Simulation summary

crystal	space group	system	theory	remark	isotropic ²⁹Si hyperfine coupling a [MHz]	axial ²⁹Si hyperfine coupling b (A∥ = a + 2b) [MHz]
diamond cubic Si	Fd-3m	Ga on Si's site next to In on Si's site, charge -1, spin 1/2, about C3v symmetry, nucleus: Si with 4 Si at 2.35 to 2.36 Å, 7.94 Å from the atom with the most spin, mean of 3 alike	HSE06	the isotropic part lacks core polarization	-8.51	-1.50
4H-carborundum	-	Cu at the Si position, 4H polytype, charge +1, spin 1, on the hexagonal site of Si, about C1 symmetry, nucleus: Si with 4 C at 1.87 to 1.89 Å, 1.87 Å from the atom with the most spin	PBEsol on HSE06 geometries	the isotropic part lacks core polarization	5.62	-0.38